Calculated properties

Compound; Case; Method; Remark; Result
amorphous Al2O3 with 7.2 OH per nm²; reaction O-H* + InCp → O-In* + CpH (InCp = (cyclopentadienyl)indium), 1.11 nm² cell; r2SCAN+rVV10; "one patch of a glass that a learned potential made; the slab has a lower form"; "Bader charge of the reacting O atom at the transition state -1.56 e; Bader charge of the reacting H atom at the transition state 0.45 e; Bader charge of the reacting In atom at the transition state 0.70 e"
α-cristobalite SiO2(101) with 4.9 single silanols per nm²; "etch step (*NH)(*O)2SiF + HF(g) + HF(g) → (*NH)(*O)SiF2 + *OH + HF(g) (HF breaking the Si-O back bond, with a second HF as the proton's relay; NH in place of one of the site's O neighbours), 1.63 nm² cell"; r2SCAN+rVV10; charges from the smooth valence density; "Bader charge of the reacting O atom at the transition state -1.60 e; Bader charge of the reacting Si atom at the transition state 3.23 e"
amorphous HfO2 film surface with an areal OH density of 6.7/nm²; "reaction Ru(tmm)(CO)3 → Ru(tmm)(CO)2* + CO (Ru(tmm)(CO)3 = tricarbonyl(trimethylenemethane)ruthenium) at a full inhibitor layer of (dimethylamino)trimethylsilane (bound by SiMe3(NMe2) + H* → SiC3H9* + C2H7N; 2.5 per nm²), surface cell area 1.19 nm²"; r2SCAN+rVV10; "an unconfirmed saddle; one patch of a glass that a learned potential made"; "Bader charge of the reacting O atom at the transition state -1.24 e; Bader charge of the reacting Ru atom at the transition state 0.91 e; Bader charge of the reacting C atom at the transition state 1.00 e"
amorphous Ta2O5 film surface with an areal OH density of 4.7/nm²; "reaction O-H* + Ru(tmm)(CO)3 → O-Ru(CO)3(tmm·H)* (Ru(tmm)(CO)3 = tricarbonyl(trimethylenemethane)ruthenium) at a full inhibitor layer of trimethoxy(propyl)silane (bound by Si(nPr)(OMe)3 + H* → SiC5H13O2* + CH4O; 1.6 per nm²), surface cell area 1.27 nm²"; r2SCAN+rVV10; "an unconfirmed saddle; one patch of a glass that a learned potential made; the slab has a lower form"; "Bader charge of the reacting O atom at the transition state -1.22 e; Bader charge of the reacting H atom at the transition state 0.63 e; Bader charge of the reacting Ru atom at the transition state 1.01 e; Bader charge of the reacting C atom at the transition state -0.12 e"